DFT results

| Crystal | Symmetry | System | Method | Remark | Result |
|---|---|---|---|---|---|
| VMoP₂ | No. 194 | - | r2SCAN | - | average DOS within approximately ±0.2 eV of the Fermi level 0.511 states/eV per atom; modulus of rigidity (Hill average) 141.8 GPa; VRH Young's modulus 345.1 GPa; elastic constant C11 314.3 GPa; elastic constant C12 99.17 GPa; elastic constant C13 150.9 GPa |
| Re₂MoTe₆ | No. 12 | - | rev-vdW-DF2 | - | average DOS within approximately ±0.2 eV of the Fermi level 0.564 states/eV per atom |
| TaTi | No. 129 | +3% biaxial strain in the (100) plane | r2SCAN | - | average DOS within approximately ±0.2 eV of the Fermi level 1.799 states/eV per atom; Fermi-surface average of vF 3.176 10⁵ m/s; strain energy 14.09 meV per atom; mean in-plane stress σ∥ (positive = tensile) 4.088 GPa |
| Y₄Pt₃Ga | No. 25 | +2% biaxial strain in the (001) plane, other dimensions held | r²SCAN+SOC | - | average DOS within approximately ±0.2 eV of the Fermi level 0.639 states/eV per atom |
| Y₂Cr₂C₃ | No. 12 | +2% biaxial strain in the (001) plane | r2SCAN | - | average DOS within approximately ±0.2 eV of the Fermi level 0.643 states/eV per atom; strain energy 8.817 meV per atom; mean in-plane stress σ∥ (positive = tensile) 5.078 GPa |
| Ir₇Ni | No. 225 | -1.5% uniaxial strain along [110] | r2SCAN | - | average DOS within approximately ±0.2 eV of the Fermi level 0.800 states/eV per atom; spin polarization P close to the Fermi level -8.89 %; max. atomic spin moment ms 1.087 μB |
| SbS | No. 216 | - | OFR2 | - | average DOS within approximately ±0.2 eV of the Fermi level 0.732 states/eV per atom; Fermi-surface average of vF 6.054 10⁵ m/s |
| Ni6CuAu | P2/m | - | LDA | - | average DOS within approximately ±0.2 eV of the Fermi level 1.584 states/eV per atom; spin polarization P close to the Fermi level -71.96 %; max. atomic spin moment ms 0.533 μB |
| Pt₅NiAg₄ | No. 123 | - | WC | - | average DOS within approximately ±0.2 eV of the Fermi level 0.791 states/eV per atom; spin polarization P close to the Fermi level -20.79 %; max. atomic spin moment ms 0.820 μB |
| ZnNbF₆ | No. 225 | -1% biaxial strain in the (001) plane | TM | doubtful: the average over energy may be far from the value at the Fermi level itself, and can even change the other way | average DOS within approximately ±0.2 eV of the Fermi level 1.824 states/eV per atom |
| GaSe | No. 225 | - | MS-B86bl | - | average DOS within approximately ±0.2 eV of the Fermi level 0.422 states/eV per atom; Fermi-surface average of vF 9.700 10⁵ m/s |
| Hf2VSSe5 | P3m1 | - | TM | - | average DOS within approximately ±0.2 eV of the Fermi level 0.311 states/eV per atom; spin polarization P close to the Fermi level 73.55 %; max. atomic spin moment ms 1.325 μB |
| Ti₂TlN | No. 160 | - | PBEsol | - | average DOS within approximately ±0.2 eV of the Fermi level 0.556 states/eV per atom; Fermi-surface average of vF 2.618 10⁵ m/s |
| delta-AuSn | P63/mmc | - | TASK | - | average DOS within approximately ±0.2 eV of the Fermi level 0.291 states/eV per atom; Fermi-surface average of vF 13.08 10⁵ m/s |
| Sr₂Cu₃O₅ | No. 71 | +1.5% shear strain between [010] and [001] | r2SCAN | - | average DOS within approximately ±0.2 eV of the Fermi level 0.386 states/eV per atom; strain energy 0.683 meV per atom; stress in shear 1.185 GPa |
| CrPt₇ | No. 139 | +3% uniaxial strain along [001] | revTPSS | - | average DOS within approximately ±0.2 eV of the Fermi level 1.397 states/eV per atom; spin polarization P close to the Fermi level 31.66 %; max. atomic spin moment ms 2.728 μB |